Computed values

CoSi2 (Fm-3m) (fluorite-type structure, in tension along [111], other stresses relaxed) was studied in DFT-r2SCAN (remark: the structure may change to another form before the highest stress; past the first instability in r2SCAN), where its distance between the Si-Si neighbours that the load stretches most (at 25% tensile strain) equals 3.132 Å, its distance between the Si-Si neighbours that the load stretches most (at 27.5% tensile strain) equals 3.172 Å, its distance between the Si-Si neighbours that the load stretches most (at 30% tensile strain) equals 3.214 Å, its distance between the Si-Si neighbours that the load stretches most (at 32.5% tensile strain) equals 3.258 Å, its distance between the Si-Si neighbours that the load stretches most (at 35% tensile strain) equals 3.303 Å and its distance between the Si-Si neighbours that the load stretches most (at 37.5% tensile strain) equals 3.335 Å. An ordered alloy with As substituting for 1 of 8 Si atoms in silicon (Si) (Fd-3m) (charge-neutral Si7As cell with P-43m symmetry, sheared on the (111) plane in the [11-2] direction, remaining stresses relaxed to zero) was studied in DFT-r2SCAN, where its distance between the Si-Si neighbours that the load stretches most (at 17.5% shear strain) equals 2.379 Å, its distance between the Si-Si neighbours that the load stretches most (at 21% shear strain) equals 2.388 Å, its distance between the Si-Si neighbours that the load stretches most (at 24.5% shear strain) equals 2.396 Å, its distance between the Si-Si neighbours that the load stretches most (at 28% shear strain) equals 2.404 Å, its distance between the Si-Si neighbours that the load stretches most (at 31.5% shear strain) equals 2.413 Å and its distance between the Si-Si neighbours that the load stretches most (at 35% shear strain) equals 2.423 Å. Within DFT-r2SCAN, tetragonal tungsten disilicide (WSi2) (I4/mmm) (C11b structure, equibiaxial tension in the (001) plane, out-of-plane stress relaxed) is found to have a distance between the Si-Si neighbours that the load stretches most (at 0% biaxial strain) of 2.628 Å, a distance between the Si-Si neighbours that the load stretches most (at 0.8% biaxial strain) of 2.644 Å, a distance between the Si-Si neighbours that the load stretches most (at 2% biaxial strain) of 2.667 Å, a distance between the Si-Si neighbours that the load stretches most (at 4% biaxial strain) of 2.706 Å, a distance between the Si-Si neighbours that the load stretches most (at 6% biaxial strain) of 2.745 Å and a distance between the Si-Si neighbours that the load stretches most (at 8% biaxial strain) of 2.784 Å. Within DFT-r2SCAN, tetragonal molybdenum disilicide (MoSi2) (I4/mmm) (C11b structure, uniaxial strain perpendicular to (100), in-plane lattice parameters fixed) is found to have a distance between the Si-Si neighbours that the load stretches most (at 0% tensile strain) of 2.628 Å, a distance between the Si-Si neighbours that the load stretches most (at 1.2% tensile strain) of 2.641 Å, a distance between the Si-Si neighbours that the load stretches most (at 3% tensile strain) of 2.660 Å, a distance between the Si-Si neighbours that the load stretches most (at 6% tensile strain) of 2.693 Å, a distance between the Si-Si neighbours that the load stretches most (at 9% tensile strain) of 2.727 Å and a distance between the Si-Si neighbours that the load stretches most (at 12% tensile strain) of 2.761 Å.